DFT results

Ru in No. 194, Mo-N pair (Mo on Ru's site and interstitial N), 3.63 Å pair in a 96-site cell, 2 host atoms common to both first shells, N–Ru coordination number 6 | r²SCAN | shortest nitrogen-ruthenium distance 1.99 angstrom